* V3Pd6Zn2Cd [Cmmm]: r2SCAN+SOC theoretical band-gap energy 0.0 eV